Relaxed structures from a DFT study of interstitial Ag in HfZrO4 (P21)

They can include metastable forms and reference structures, such as a clean host or a free molecule. Learned potentials proposed many of the starting structures, and made any amorphous part.

A periodic cell (AgHf16O64Zr16, charge +1), relaxed in r2SCAN with forces of up to 0.18 eV/Å left:
97
Lattice="-0.0046 0 10.5321 10.0993 0 5.2652 -0.0023 10.1551 5.266" pbc="T T T"
O 2.113 0.585 1.85
Zr 1.122 2.509 2.524
Zr 3.845 0.008 2.801
O 2.878 3.188 3.325
O 0.177 1.246 3.836
O 5.201 1.272 3.863
O 0.184 6.372 3.882
O 0.19 3.809 4.059
O 2.825 0.747 4.548
O 7.794 0.764 4.522
O 2.864 5.763 4.542
Hf 3.868 2.543 5.086
Hf 6.177 0.001 5.433
Hf 1.15 5.106 5.422
O 2.169 3.278 5.905
O 7.21 3.292 5.963
O 2.312 7.944 6.108
O 4.815 1.263 6.465
O 9.716 1.337 6.525
O 4.848 6.305 6.471
O 4.839 3.785 6.668
O 2.13 0.723 7.215
O 7.153 0.681 7.178
O 7.194 5.775 7.186
O 2.067 5.608 7.261
Zr 1.144 2.596 7.594
Zr 6.238 2.536 7.718
Zr 6.198 7.605 7.738
Zr 1.171 7.527 7.868
Zr 3.871 0.04 8.039
Zr 8.925 0.001 8
Zr 3.836 5.04 8.072
Zr 8.914 5.093 8.053
O 2.912 3.169 8.627
O 7.942 3.251 8.57
O 7.902 8.295 8.61
O 2.857 8.35 8.654
O 5.264 1.285 9.124
O 5.203 6.343 9.128
O 0.126 6.343 9.191
O 5.276 3.829 9.314
O 0.162 3.862 9.331
O 0.177 8.876 9.348
O 5.222 8.882 9.324
O 7.886 0.716 9.787
O 7.908 5.819 9.827
O 2.789 5.876 9.802
O 3.031 0.625 9.909
Ag 1.351 1.958 10.3
Hf 8.885 2.533 10.33
Hf 4.029 2.582 10.382
Hf 3.862 7.609 10.368
Hf 8.888 7.603 10.375
Hf 1.137 5.143 10.736
Hf 6.238 5.096 10.699
Hf 1.164 10.151 10.682
O 7.226 3.261 11.203
O 7.247 8.383 11.231
O 2.403 3.515 11.338
O 2.211 8.385 11.306
O 9.914 1.274 11.616
O 4.854 1.275 11.744
O 4.838 6.33 11.713
O 9.879 6.353 11.759
O 4.928 3.813 11.935
O 9.844 3.824 11.884
O 10.057 8.85 11.932
O 4.823 8.862 11.945
O 7.179 0.727 12.401
O 7.206 5.805 12.424
O 2.148 5.901 12.464
Zr 6.22 2.541 13.012
Zr 6.234 7.616 12.977
Zr 1.126 7.66 12.987
Zr 3.801 5.024 13.278
Zr 8.892 5.095 13.331
O 7.952 8.298 13.837
O 7.858 3.334 13.876
O 9.992 1.419 14.114
O 2.679 8.486 14.154
O 5.208 6.317 14.346
O 5.245 8.867 14.537
O 5.205 3.805 14.594
O 0.108 8.924 14.59
O 7.848 5.848 15.093
Hf 8.802 2.513 15.585
Hf 3.999 7.512 15.581
Hf 8.869 7.639 15.624
Hf 1.519 9.549 15.897
Hf 6.202 10.152 15.934
Hf 6.21 5.049 15.958
O 7.208 8.371 16.496
O 9.86 6.387 17.022
O 9.982 3.85 17.217
O 4.827 8.872 17.169
O 9.88 8.899 17.184
Zr 8.825 10.136 18.528

A periodic cell (AgHf16O64Zr16, atomic moments summing to 0.9 μB), relaxed in r2SCAN:
97
Lattice="-0.0046 0 10.5321 10.0993 0 5.2652 -0.0023 10.1551 5.266" pbc="T T T"
O 2.157 0.675 1.947
Zr 1.201 2.567 2.454
Zr 3.838 0.011 2.826
O 2.897 3.224 3.359
O 0.22 1.301 3.883
O 5.219 1.278 3.884
O 0.149 6.341 3.861
O 0.161 3.809 4.073
O 7.866 0.659 4.523
O 2.858 0.72 4.614
O 2.8 5.793 4.562
Hf 3.858 2.543 5.12
Hf 1.126 5.057 5.44
Hf 1.164 0.008 5.459
O 7.211 3.495 5.943
O 2.158 3.257 5.972
O 2.173 8.348 5.983
O 10.071 1.268 6.422
O 4.92 1.285 6.484
O 4.796 6.384 6.478
O 4.792 3.854 6.644
O 7.673 1.314 6.924
O 2.122 0.718 7.2
O 2.114 5.776 7.184
O 7.15 5.813 7.196
Zr 6.22 2.715 7.669
Zr 1.16 7.592 7.737
Zr 1.125 2.554 7.772
Zr 6.211 7.618 7.763
Zr 9.148 0.028 8.014
Zr 3.81 5.108 8.084
Zr 8.877 5.099 8.057
O 2.841 3.267 8.623
O 2.875 8.29 8.605
O 7.937 8.31 8.577
O 7.861 3.355 8.692
O 0.14 1.252 9.123
O 5.197 1.341 9.147
O 0.167 6.328 9.147
O 5.187 6.358 9.131
O 5.197 3.849 9.314
O 0.237 8.905 9.3
O 5.212 8.886 9.342
O 0.129 3.782 9.382
O 7.913 0.704 9.837
O 2.83 0.778 9.826
O 2.794 5.8 9.84
O 7.867 5.842 9.824
Hf 8.908 7.606 10.345
Hf 8.891 2.541 10.367
Hf 3.864 2.564 10.359
Hf 3.821 7.602 10.367
Hf 1.109 5.054 10.704
Hf 6.216 5.052 10.677
Hf 6.183 10.098 10.657
Hf 6.167 0.005 10.844
O 7.211 3.241 11.247
O 2.125 8.336 11.223
O 7.199 8.307 11.161
O 2.197 3.3 11.257
O 9.873 1.273 11.735
O 4.837 6.301 11.704
O 9.87 6.343 11.735
O 4.795 1.286 11.773
O 4.841 3.802 11.928
O 4.702 8.809 11.892
O 9.918 8.881 11.891
O 9.874 3.803 11.953
O 7.194 5.708 12.431
O 7.174 0.72 12.48
O 2.112 5.779 12.459
Zr 6.204 7.498 12.94
Zr 6.196 2.57 13.031
Zr 1.122 7.612 12.979
Zr 8.908 0.004 13.314
Zr 3.815 5.064 13.314
Zr 3.785 10.137 13.337
Zr 8.891 5.055 13.38
Ag 6.593 10.027 13.394
O 8.051 8.206 13.81
O 7.906 3.209 13.924
O 2.793 8.337 13.89
O 5.15 6.358 14.376
O 5.212 3.829 14.601
O 0.167 8.881 14.574
O 5.079 8.91 14.723
O 7.832 5.87 15.072
Hf 3.795 7.59 15.644
Hf 8.891 7.633 15.601
Hf 8.779 2.431 15.746
Hf 6.157 5.165 15.942
Hf 1.195 10.137 15.917
O 7.208 8.366 16.485
O 9.845 6.334 16.986
O 9.873 3.78 17.246
O 9.876 8.889 17.169
O 4.855 8.904 17.271

A periodic cell (AgHf16O64Zr16, atomic moments summing to 0.8 μB), relaxed in r2SCAN with forces of up to 0.17 eV/Å left:
97
Lattice="-0.0046 0 10.5321 10.0993 0 5.2652 -0.0023 10.1551 5.266" pbc="T T T"
O 2.152 0.703 1.927
Zr 1.196 2.541 2.479
Zr 3.87 0.033 2.804
O 2.937 3.243 3.332
O 0.167 1.149 3.764
O 5.234 1.3 3.891
O 0.106 6.316 3.93
O 0.291 3.69 4.085
O 2.843 0.754 4.579
O 7.908 0.78 4.594
O 2.846 5.834 4.593
Hf 3.886 2.57 5.098
Hf 6.213 0.054 5.449
Hf 1.175 5.048 5.463
O 7.222 3.295 5.949
O 2.252 3.298 5.994
O 2.226 8.394 5.982
O 9.912 1.281 6.443
O 4.84 1.317 6.491
O 4.853 6.381 6.481
O 4.85 3.853 6.666
O 0.052 3.95 6.919
O 2.162 0.696 7.192
O 7.184 0.756 7.208
O 7.178 5.749 7.231
O 2.153 5.862 7.184
Zr 6.19 2.583 7.722
Zr 1.175 7.649 7.74
Zr 1.233 2.541 7.795
Zr 6.297 7.653 7.773
Zr 3.812 5.131 8.029
Zr 3.875 0.033 8.09
Zr 8.889 5.035 8.098
O 7.951 3.158 8.546
O 2.907 3.291 8.641
O 2.861 8.375 8.635
O 7.993 8.408 8.615
O 0.188 1.298 9.14
O 5.074 6.451 9.098
O 5.236 1.323 9.163
O 0.237 6.366 9.209
O 5.249 3.897 9.319
O 0.2 8.862 9.333
O 5.255 8.924 9.358
O 0.167 3.833 9.454
O 7.574 6.21 9.734
O 7.947 0.408 9.774
O 2.848 0.805 9.824
O 2.847 5.827 9.879
Hf 8.875 2.183 10.173
Hf 3.906 2.584 10.388
Hf 3.808 7.718 10.36
Hf 8.914 7.699 10.363
Hf 5.917 5.318 10.63
Hf 1.203 0.038 10.703
Hf 1.18 10.138 10.702
Hf 6.21 0.071 10.782
Hf 1.174 5.103 10.765
Ag 8.334 4.502 10.982
O 7.081 2.442 11.132
O 2.226 3.303 11.266
O 2.147 8.355 11.271
O 7.299 8.493 11.317
O 9.916 1.302 11.711
O 4.746 1.291 11.801
O 9.856 6.402 11.774
O 4.723 6.469 11.793
O 4.939 3.882 11.906
O 4.861 8.946 11.937
O 9.962 8.896 11.898
O 2.118 5.783 12.531
O 7.114 5.787 12.468
O 7.1 0.49 12.615
Zr 6.241 2.507 13.009
Zr 6.215 7.656 13.031
Zr 1.157 7.624 13.054
Zr 8.865 10.044 13.217
Zr 8.922 0.041 13.348
Zr 3.855 5.097 13.378
Zr 8.94 5.154 13.508
O 7.954 3.262 13.826
O 8.003 8.166 13.834
O 2.897 8.343 13.89
O 5.228 6.382 14.425
O 5.24 3.849 14.606
O 0.222 8.909 14.598
O 5.262 8.938 14.621
O 7.913 5.815 15.181
Hf 8.911 2.553 15.666
Hf 3.892 7.653 15.656
Hf 8.933 7.654 15.68
Hf 6.194 5.109 15.988
O 7.219 8.307 16.507
O 9.88 6.37 17.057
O 4.871 8.907 17.222
O 9.905 8.912 17.216
O 9.91 3.82 17.257

A periodic cell (AgHf16O64Zr16, charge -1), relaxed in r2SCAN with forces of up to 0.13 eV/Å left:
97
Lattice="-0.0046 0 10.5321 10.0993 0 5.2652 -0.0023 10.1551 5.266" pbc="T T T"
O 2.156 0.631 1.907
Zr 1.181 2.483 2.506
O 2.905 3.238 3.329
O 0.161 1.215 3.843
O 5.29 1.316 3.838
O 0.256 6.29 3.873
O 0.188 3.742 4.105
O 2.891 0.741 4.524
O 2.873 5.768 4.571
Hf 3.91 2.551 5.071
Hf 6.202 0.03 5.373
Hf 1.183 4.998 5.426
O 2.122 8.286 5.856
O 2.233 3.231 5.963
O 7.262 3.177 5.951
O 9.907 1.237 6.435
O 4.865 1.28 6.458
O 4.826 6.307 6.484
O 4.887 3.785 6.647
O 2.216 0.634 7.165
O 7.197 0.636 7.151
O 2.172 5.744 7.165
O 7.17 5.555 7.283
Zr 1.231 7.609 7.623
Zr 1.197 2.471 7.731
Zr 6.261 2.54 7.729
Zr 6.262 7.618 7.758
Zr 3.891 5.084 8.035
Zr 3.922 10.152 8.029
Zr 3.922 0.028 8.064
Zr 8.936 5.003 8.122
O 8.152 7.99 8.488
O 7.973 3.112 8.641
O 2.911 3.223 8.597
O 2.916 8.262 8.553
O 0.159 1.244 9.094
O 0.316 6.277 9.084
O 5.223 6.379 9.136
O 5.246 1.327 9.155
O 0.332 8.871 9.204
O 0.228 3.767 9.334
O 5.262 3.846 9.3
O 5.172 8.902 9.345
O 7.897 0.556 9.779
O 2.862 0.743 9.819
O 2.897 5.742 9.844
O 7.944 5.774 9.85
Hf 3.896 2.568 10.326
Hf 3.846 7.61 10.334
Hf 8.979 7.567 10.315
Hf 8.804 2.395 10.493
Hf 1.246 4.97 10.718
Hf 6.209 5.159 10.661
Hf 1.235 10.148 10.653
Hf 6.228 0.11 10.852
O 7.238 8.336 11.105
O 2.208 3.206 11.241
O 7.241 3.515 11.187
O 2.147 8.284 11.188
O 10.062 1.21 11.676
O 9.921 6.294 11.71
O 4.847 6.405 11.736
O 4.877 1.353 11.792
O 9.903 8.863 11.848
O 4.847 3.877 11.897
O 4.839 8.918 11.87
O 9.926 3.732 11.974
O 7.658 1.407 12.077
O 2.19 5.76 12.456
O 7.198 5.836 12.454
Zr 6.236 7.668 12.852
Zr 6.254 2.688 12.953
Zr 1.181 7.612 13.008
Zr 3.879 5.111 13.345
Zr 8.917 5.063 13.296
Zr 8.926 10.123 13.28
O 8.064 8.194 13.769
O 2.922 8.294 13.827
O 7.925 3.318 13.916
O 5.261 6.396 14.376
O 0.208 8.885 14.511
O 5.274 8.955 14.522
O 5.252 3.855 14.592
O 7.894 0.691 14.999
O 8.04 5.684 15.118
Hf 9.325 7.508 15.549
Hf 8.957 2.507 15.58
Hf 3.85 7.607 15.596
Ag 6.851 7.748 15.673
Hf 1.153 10.153 15.903
Hf 6.284 5.021 16.024
O 9.985 6.271 17.005
O 9.891 8.844 17.086
O 4.653 8.885 17.053
O 9.933 3.75 17.221
O 6.763 9.611 17.992
Zr 8.747 10.069 18.47

A periodic cell (AgHf16O64Zr16, charge -2, atomic moments summing to 0.7 μB), relaxed in r2SCAN with forces of up to 0.14 eV/Å left:
97
Lattice="-0.0046 0 10.5321 10.0993 0 5.2652 -0.0023 10.1551 5.266" pbc="T T T"
O 2.133 0.725 1.887
Zr 1.239 2.581 2.51
Zr 3.842 0.049 2.781
O 2.909 3.332 3.352
O 5.167 1.34 3.815
O 0.197 1.339 3.863
O 0.206 6.374 3.88
O 0.146 3.851 4.186
O 7.988 0.292 4.496
O 2.821 0.839 4.519
O 2.805 5.869 4.573
Hf 3.923 2.612 5.087
Hf 1.205 0.069 5.424
Hf 6.219 0.081 5.509
Hf 1.142 5.13 5.468
O 6.869 2.135 5.651
O 2.227 3.327 5.964
O 2.144 8.412 5.971
O 9.88 1.379 6.416
O 4.682 1.292 6.512
O 4.699 6.503 6.505
O 4.939 3.906 6.585
O 2.133 0.716 7.183
O 2.112 5.819 7.226
O 7.065 5.943 7.205
O 7.102 0.502 7.366
Zr 6.282 2.536 7.601
Zr 1.181 2.565 7.721
Zr 1.138 7.655 7.744
Zr 6.195 7.717 7.742
Zr 3.878 0.051 8.043
Zr 8.936 0.103 8.064
Zr 3.852 5.141 8.083
Zr 8.875 5.128 8.18
O 2.941 3.278 8.548
O 8.007 8.17 8.536
O 7.967 3.207 8.556
O 2.891 8.359 8.591
O 0.123 1.17 9.01
O 5.247 1.351 9.104
O 5.218 6.43 9.144
O 0.119 6.362 9.16
O 0.338 3.681 9.31
O 5.242 3.901 9.286
O 0.237 8.952 9.302
O 5.237 8.977 9.345
O 2.828 0.79 9.807
O 2.843 5.856 9.825
O 7.93 0.789 9.868
O 7.895 5.824 9.894
Hf 3.89 2.612 10.301
Hf 8.903 2.584 10.4
Hf 3.896 7.676 10.382
Hf 8.927 7.678 10.373
Hf 1.142 0.042 10.656
Hf 6.208 0.103 10.676
Hf 1.145 5.061 10.684
Hf 6.182 5.135 10.692
O 2.256 3.303 11.22
O 7.177 3.295 11.164
O 7.218 8.274 11.245
O 2.23 8.436 11.218
O 4.817 1.349 11.704
O 9.899 1.302 11.694
O 4.848 6.401 11.726
O 9.89 6.427 11.742
O 4.817 3.881 11.886
O 9.9 8.973 11.909
O 9.907 3.85 11.974
O 4.891 8.915 11.963
O 0.145 4.037 12.219
O 2.166 5.909 12.396
O 7.143 0.779 12.468
O 7.143 5.701 12.495
Zr 6.148 2.612 12.953
Zr 1.158 7.652 12.981
Zr 6.354 7.61 13.077
Zr 3.804 5.165 13.267
Zr 8.863 5.013 13.423
O 7.956 3.078 13.717
O 8.026 8.482 13.839
O 2.853 8.397 13.868
O 5.026 6.473 14.339
O 5.261 3.931 14.546
O 0.213 8.875 14.562
O 5.254 8.947 14.621
O 7.477 6.396 14.931
Hf 8.758 2.189 15.393
Hf 3.789 7.74 15.598
Hf 8.908 7.745 15.596
Hf 5.954 5.348 15.895
Ag 8.35 4.532 16.217
O 7.331 8.591 16.582
O 9.831 6.434 16.983
O 9.972 8.918 17.141
O 4.845 8.987 17.165
Zr 8.833 10.047 18.44

A periodic cell (AgHf16O64Zr16, charge -3), relaxed in r2SCAN with forces of up to 0.27 eV/Å left:
97
Lattice="-0.0046 0 10.5321 10.0993 0 5.2652 -0.0023 10.1551 5.266" pbc="T T T"
O 2.037 0.645 1.986
Zr 1.151 2.542 2.437
Zr 3.826 0.082 2.854
O 3.018 2.918 3.143
O 0.169 1.302 3.911
O 5.238 1.282 3.913
O 0.23 3.817 3.951
O 2.888 0.64 4.649
O 7.895 0.741 4.608
O 3.307 4.559 4.932
Hf 3.828 2.563 5.076
Hf 1.336 4.948 5.272
Hf 6.196 0.007 5.445
Hf 1.17 0.049 5.556
O 1.905 2.826 5.788
O 7.287 3.311 5.99
O 2.18 8.552 6.022
O 4.86 1.318 6.487
O 9.867 1.345 6.5
O 4.871 6.383 6.469
O 4.989 3.794 6.684
O 7.181 0.695 7.213
O 7.164 5.811 7.206
O 2.12 0.678 7.269
Zr 1.196 2.659 7.701
Ag 1.755 5.508 7.696
Zr 1.137 8.01 7.744
Zr 6.271 2.527 7.756
Zr 6.207 7.677 7.757
Zr 8.867 5.091 8.032
Zr 3.865 0.133 8.102
Zr 8.881 0.06 8.13
Zr 4.11 5.016 8.08
O 3.109 3.036 8.539
O 7.975 3.212 8.61
O 7.904 8.343 8.649
O 2.862 8.438 8.705
O 10.078 6.356 9.084
O 0.184 1.306 9.154
O 5.29 1.3 9.202
O 0.205 6.438 9.159
O 5.276 6.397 9.204
O 5.331 3.834 9.372
O 0.133 3.851 9.356
O 5.223 8.914 9.35
O 0.12 8.977 9.433
O 7.873 0.75 9.874
O 2.881 0.772 9.926
O 2.9 5.755 9.905
O 7.858 5.769 9.876
Hf 3.879 2.568 10.391
Hf 8.936 2.572 10.385
Hf 3.849 7.639 10.399
Hf 8.903 7.596 10.396
Hf 1.125 0.098 10.672
Hf 1.153 5.093 10.727
Hf 6.202 0.023 10.752
Hf 6.194 5.129 10.787
O 2.125 3.222 11.151
O 7.181 3.246 11.228
O 7.175 8.316 11.249
O 2.168 8.271 11.305
O 4.839 1.302 11.773
O 9.824 1.272 11.795
O 9.738 3.839 11.8
O 4.813 6.409 11.804
O 9.901 6.449 11.794
O 9.764 9.017 11.873
O 4.824 3.867 11.953
O 4.843 8.948 11.967
O 7.179 0.672 12.51
O 2.11 5.605 12.505
O 7.17 5.804 12.512
Zr 6.238 2.563 13.003
Zr 6.181 7.661 13.043
Zr 1.291 7.539 13.179
Zr 8.944 5.127 13.306
Zr 8.932 0.01 13.356
Zr 3.82 5.001 13.479
O 7.978 3.229 13.841
O 7.928 8.342 13.898
O 2.914 8.568 13.882
O 5.417 3.783 14.524
O 5.132 6.369 14.454
O 0.196 8.88 14.646
O 5.248 8.916 14.645
O 2.35 6.505 14.823
O 7.884 5.846 15.116
Hf 8.905 2.573 15.617
Hf 8.933 7.64 15.689
Hf 3.779 7.702 15.669
Hf 6.191 5.102 15.942
O 7.238 8.371 16.532
O 9.901 6.361 17.011
O 9.886 3.845 17.169
O 4.833 8.931 17.256
O 9.92 8.884 17.28

A periodic cell (AgHf16O64Zr16, charge -1), relaxed in r2SCAN with forces of up to 0.18 eV/Å left:
97
Lattice="-0.0046 0 10.5321 10.0993 0 5.2652 -0.0023 10.1551 5.266" pbc="T T T"
O 0.001 1.275 1.163
O 2.183 0.645 1.987
Zr 1.217 2.522 2.503
Zr 3.888 0.07 2.919
O 2.96 3.231 3.361
O 0.16 1.37 3.909
O 0.219 6.406 3.881
O 5.274 1.345 3.954
O 0.308 3.925 4.062
O 7.923 0.601 4.594
O 2.88 0.793 4.638
O 2.887 5.8 4.585
Hf 3.93 2.611 5.135
Hf 1.206 0.039 5.441
Hf 1.223 5.142 5.497
O 2.215 3.309 6.004
O 7.251 3.559 5.983
O 2.157 8.33 5.978
O 4.826 6.418 6.524
O 4.94 1.334 6.558
O 4.864 3.883 6.684
O 7.716 1.45 6.875
O 2.175 0.716 7.229
O 2.183 5.833 7.233
O 7.189 5.857 7.261
Zr 6.292 2.687 7.727
Zr 1.192 2.577 7.808
Zr 1.159 7.685 7.773
Zr 6.248 7.686 7.771
Zr 3.927 0.038 8.059
Zr 3.887 5.149 8.11
Zr 8.937 5.15 8.053
O 2.92 3.272 8.637
O 2.914 8.332 8.641
O 8.017 8.289 8.557
O 7.967 3.376 8.711
O 0.199 1.288 9.157
O 5.29 1.338 9.207
O 0.26 6.351 9.193
O 5.26 6.407 9.167
O 0.255 8.945 9.283
O 0.202 3.816 9.39
O 5.274 3.882 9.353
O 5.273 8.957 9.366
O 2.924 0.772 9.863
O 2.885 5.789 9.884
O 7.995 5.764 9.882
Hf 8.968 7.602 10.344
Ag 8.307 0.266 10.441
Hf 3.905 2.624 10.382
Hf 9.056 2.801 10.382
Hf 3.877 7.636 10.379
Hf 1.242 0.015 10.682
Hf 1.182 5.069 10.736
Hf 6.276 5.117 10.743
Hf 6.262 10.098 10.873
O 7.178 8.135 11.075
O 2.134 8.354 11.204
O 2.238 3.301 11.275
O 7.288 3.263 11.275
O 4.756 1.345 11.846
O 9.924 1.358 11.768
O 4.887 6.37 11.761
O 9.927 6.38 11.78
O 9.89 8.898 11.85
O 4.91 3.843 11.943
O 4.683 8.869 11.867
O 9.957 3.883 11.977
O 7.137 0.644 12.489
O 7.202 5.69 12.514
O 2.174 5.816 12.487
O 6.725 9.707 12.878
Zr 6.264 2.58 13.048
Zr 1.178 7.672 12.982
Zr 6.273 7.672 12.994
Zr 8.762 10.095 13.119
Zr 3.9 5.109 13.323
Zr 8.935 0.036 13.413
Zr 8.928 5.119 13.419
O 8.186 7.964 13.746
O 7.979 3.164 13.945
O 2.839 8.352 13.891
O 5.233 6.41 14.411
O 5.272 3.888 14.621
O 0.216 8.931 14.566
O 5.093 8.889 14.658
O 7.945 5.79 15.159
Hf 3.804 7.593 15.645
Hf 8.935 7.6 15.599
Hf 8.819 2.473 15.809
Hf 6.204 5.214 15.99
Hf 5.858 10.144 16.033
O 7.143 8.262 16.436
O 9.91 6.364 17.015
O 9.876 8.951 17.165
O 9.926 3.795 17.267
O 4.772 8.92 17.259

A periodic cell (AgHf32O128Zr32, charge +1), relaxed in r2SCAN:
193
Lattice="10.1016 -10.1551 -0.0009 -10.1016 -10.1551 0.0009 -10.097 0 -10.5312" pbc="T T T"
Hf -9.173 -15.137 -10.397
Hf -13.964 -10.182 -10.369
Hf -8.919 -10.143 -10.354
Hf -3.871 -10.13 -10.352
Hf -13.992 -15.229 -10.348
Hf -19.086 -10.17 -10.325
Hf -13.882 -5.113 -10.32
Hf -8.925 -5.074 -10.349
Ag -6.575 -15.632 -10.159
O -7.972 -17.329 -9.893
O -12.975 -11.952 -9.818
O -7.879 -11.915 -9.798
O -2.839 -11.928 -9.826
O -12.887 -6.872 -9.808
O -7.902 -6.872 -9.822
O -2.851 -6.88 -9.825
O -7.917 -1.818 -9.838
O -15.329 -8.859 -9.359
O -10.373 -13.915 -9.311
O -5.227 -13.891 -9.311
O -10.296 -8.879 -9.326
O -5.245 -8.864 -9.326
O -0.227 -8.878 -9.301
O -10.289 -3.796 -9.327
O -5.252 -3.794 -9.316
O -10.29 -16.469 -9.139
O -15.343 -11.409 -9.124
O -10.28 -11.413 -9.123
O -5.226 -11.384 -9.137
O -0.187 -11.419 -9.123
O -10.274 -6.336 -9.116
O -5.233 -6.336 -9.111
O -5.009 -16.388 -8.885
O -7.954 -19.657 -8.598
O -7.999 -14.566 -8.599
O -13.015 -14.531 -8.584
O -2.846 -14.464 -8.614
O -12.988 -9.469 -8.616
O -7.945 -9.436 -8.6
O -2.897 -9.443 -8.601
O -7.947 -4.371 -8.594
Zr -8.914 -17.77 -8.057
Zr -8.907 -12.681 -8.052
Zr -3.857 -12.657 -8.072
Zr -8.913 -7.601 -8.057
Zr -3.873 -7.601 -8.057
Zr -8.91 -2.529 -8.06
Zr -13.987 -12.685 -8.042
Zr -13.916 -7.644 -8.004
Zr -11.311 -15.222 -7.702
Zr -16.34 -10.153 -7.72
Zr -11.274 -10.15 -7.727
Zr -6.235 -10.132 -7.736
Zr -1.187 -10.143 -7.719
Zr -11.268 -5.051 -7.722
Zr -6.236 -5.065 -7.723
Zr -6.208 -15.196 -7.534
O -7.204 -17.049 -7.18
O -12.262 -11.987 -7.18
O -7.196 -12 -7.179
O -2.153 -11.977 -7.171
O -12.257 -6.879 -7.159
O -7.205 -6.908 -7.182
O -2.159 -6.902 -7.177
O -7.201 -1.836 -7.178
O -9.925 -13.956 -6.657
O -14.981 -8.881 -6.662
O -9.924 -8.88 -6.66
O -4.869 -8.88 -6.677
O 0.19 -8.883 -6.661
O -9.912 -3.801 -6.662
O -4.867 -3.806 -6.652
O -4.822 -13.941 -6.608
O -9.91 -16.496 -6.462
O -14.956 -11.418 -6.458
O -9.899 -11.421 -6.463
O -4.851 -11.409 -6.472
O 0.2 -11.42 -6.455
O -9.902 -6.343 -6.463
O -4.857 -6.343 -6.451
O -4.889 -16.494 -6.342
O -12.318 -9.396 -5.973
O -7.255 -9.417 -5.967
O -2.193 -9.401 -5.966
O 2.845 -9.421 -5.961
O -7.252 -4.33 -5.962
O -7.267 -14.456 -5.91
O -2.185 -14.498 -5.941
O -2.202 -4.335 -5.947
Hf -6.24 -17.79 -5.392
Hf -11.28 -12.684 -5.431
Hf -6.208 -12.665 -5.413
Hf -1.165 -12.692 -5.42
Hf -11.273 -7.606 -5.426
Hf -6.227 -7.625 -5.438
Hf -1.169 -7.611 -5.431
Hf -6.224 -2.534 -5.429
Hf -8.958 -15.233 -5.076
Hf -3.863 -15.226 -5.055
Hf -13.975 -10.161 -5.084
Hf -3.856 -10.151 -5.109
Hf 1.174 -10.161 -5.083
Hf -8.936 -10.145 -5.099
Hf -8.933 -5.07 -5.108
Hf -3.876 -5.082 -5.09
O -2.837 -11.954 -4.552
O -7.901 -6.871 -4.567
O -2.848 -6.877 -4.554
O 2.194 -6.862 -4.562
O -2.855 -1.805 -4.553
O -2.836 -17.02 -4.536
O 2.204 -11.96 -4.545
O -7.878 -11.917 -4.543
O -0.191 -13.962 -4.056
O -10.305 -8.88 -4.059
O -5.237 -8.901 -4.096
O -0.195 -8.883 -4.063
O 4.868 -8.884 -4.061
O -5.256 -3.816 -4.061
O -0.213 -3.801 -4.06
O -5.262 -13.961 -4.042
O -0.188 -16.497 -3.868
O -10.283 -11.42 -3.867
O -5.205 -11.447 -3.892
O 4.871 -11.426 -3.853
O -0.187 -6.343 -3.861
O -5.231 -16.505 -3.81
O -0.161 -11.429 -3.834
O -5.226 -6.356 -3.849
O 2.163 -14.531 -3.372
O -7.95 -9.428 -3.356
O -2.879 -9.447 -3.353
O 2.171 -9.416 -3.354
O -2.891 -19.609 -3.338
O -7.972 -14.543 -3.327
O -2.912 -14.516 -3.318
O -2.91 -4.383 -3.323
Zr -3.869 -17.762 -2.778
Zr -8.934 -12.705 -2.795
Zr -3.873 -12.692 -2.777
Zr 1.215 -12.698 -2.766
Zr -8.944 -7.605 -2.817
Zr -3.85 -7.626 -2.794
Zr 1.187 -7.601 -2.79
Zr -3.871 -2.541 -2.785
Zr -6.263 -10.25 -2.568
Zr -6.244 -15.223 -2.451
Zr -1.223 -15.232 -2.488
Zr -11.288 -10.15 -2.464
Zr -1.173 -10.144 -2.473
Zr 3.875 -10.112 -2.471
Zr -6.235 -5.087 -2.534
Zr -1.183 -5.071 -2.467
O -7.191 -12.071 -1.957
O -7.22 -6.921 -1.951
O -2.161 -17.068 -1.911
O -2.176 -11.962 -1.911
O 2.893 -11.889 -1.925
O -2.15 -6.91 -1.919
O 2.89 -6.914 -1.916
O -2.157 -1.839 -1.922
O -4.905 -8.986 -1.491
O -4.873 -13.972 -1.388
O 0.071 -13.938 -1.413
O -9.915 -8.878 -1.39
O 0.186 -8.886 -1.404
O 5.239 -8.875 -1.389
O -4.947 -3.833 -1.397
O 0.175 -3.806 -1.397
O -4.859 -16.499 -1.177
O 0.167 -16.477 -1.21
O -4.863 -11.454 -1.204
O -9.911 -11.423 -1.197
O 0.198 -11.422 -1.185
O 5.271 -11.412 -1.206
O -4.829 -6.437 -1.155
O 0.198 -6.338 -1.197
O 2.577 -14.22 -0.857
O -7.277 -9.602 -0.768
O -2.226 -14.487 -0.686
O -2.215 -9.406 -0.708
O 2.854 -9.402 -0.692
O 7.908 -9.413 -0.698
O 2.85 -4.352 -0.681
O -2.197 -4.323 -0.705
Hf -6.283 -7.931 -0.322
Hf -1.188 -17.78 -0.16
Hf -6.235 -12.704 -0.161
Hf -1.218 -12.648 -0.178
Hf 3.885 -12.603 -0.19
Hf -1.148 -7.618 -0.17
Hf 3.872 -7.603 -0.156
Hf -1.174 -2.533 -0.162
